First-principles data

Cu1 La1 Pd4 [P6̄m2]
functional: r2SCAN
La 5d orbital occupancy per atom: 1.9
occupied La 5d band center relative to the Fermi level: -2.80 eV
La 4f orbital occupancy per atom: 0.2
occupied La 4f band center relative to the Fermi level: -2.11 eV
Pd 4d orbital occupancy per atom: 9.3
occupied Pd 4d band center relative to the Fermi level: -2.74 eV

Cl6 Ga1 K2 Y1 [R3]
functional: r²SCAN+rVV10
Cl 3p orbital occupancy per atom: 5.5
Cl 3p-band center vs. VBM (occupied states): -2.40 eV

Bi2 La2 Y1 [P4/mbm]
functional: r²SCAN+rVV10
Bi 6s orbital occupancy per atom: 1.6
occupied Bi 6s band center relative to the Fermi level: -11.09 eV
Bi 6p orbital occupancy per atom: 3.6
occupied Bi 6p band center relative to the Fermi level: -2.70 eV

Co1 K2 Np1 O6 [I4/mmm]
functional: r²SCAN+U
Np 5f orbital occupancy per atom: 3.6
Np 5f-band center vs. VBM (occupied states): -1.87 eV
O 2p orbital occupancy per atom: 4.7
O 2p-band center vs. VBM (occupied states): -2.62 eV

Ca5 Ga2 Ge5 [C2/m]
functional: r2SCAN
Ge 4p orbital occupancy per atom: 3.4
occupied Ge 4p band center relative to the Fermi level: -2.09 eV

C₁₇H₁₇NO₂S [P2₁]
functional: r²SCAN+rVV10
N 2p orbital occupancy per atom: 3.8
N 2p-band center vs. VBM (occupied states): -5.97 eV
S 3p orbital occupancy per atom: 4.0
S 3p-band center vs. VBM (occupied states): -2.30 eV

Nb1 Pd1 Ru1 [Cmcm]
functional: r2SCAN
Nb 4d orbital occupancy per atom: 4.0
occupied Nb 4d band center relative to the Fermi level: -2.87 eV
Ru 4d orbital occupancy per atom: 7.3
occupied Ru 4d band center relative to the Fermi level: -2.65 eV
Pd 4d orbital occupancy per atom: 9.2
occupied Pd 4d band center relative to the Fermi level: -3.04 eV

Ag3 Ba6 Pt1 [P2₁/c]
functional: r2SCAN
Ba 5p orbital occupancy per atom: 6.0
occupied Ba 5p band center relative to the Fermi level: -14.43 eV
Pt 5d orbital occupancy per atom: 9.5
occupied Pt 5d band center relative to the Fermi level: -3.15 eV
Ag 4d orbital occupancy per atom: 9.9
occupied Ag 4d band center relative to the Fermi level: -4.90 eV

C₁₂H₃₂Br₂NiO₄S₆ [P1̄]
functional: r²SCAN+rVV10
O 2p orbital occupancy per atom: 5.0
O 2p-band center vs. VBM (occupied states): -4.32 eV
S 3p orbital occupancy per atom: 3.9
S 3p-band center vs. VBM (occupied states): -3.78 eV
Br 4p orbital occupancy per atom: 5.7
Br 4p-band center vs. VBM (occupied states): -1.28 eV

Sb2 Si1 Ta4 [I4/mcm]
functional: r2SCAN
Sb 5p orbital occupancy per atom: 3.5
occupied Sb 5p band center relative to the Fermi level: -4.02 eV

Cr1 Ir1 P1 [Pnma]
functional: r2SCAN
Cr 3d orbital occupancy per atom: 5.0
occupied Cr 3d band center relative to the Fermi level: -2.46 eV
Ir 5d orbital occupancy per atom: 7.9
occupied Ir 5d band center relative to the Fermi level: -4.36 eV
P 3p orbital occupancy per atom: 3.6
occupied P 3p band center relative to the Fermi level: -6.31 eV

C8H10N6O5 [P21]
functional: r²SCAN+rVV10
N 2p orbital occupancy per atom: 2.9
N 2p-band center vs. VBM (occupied states): -5.48 eV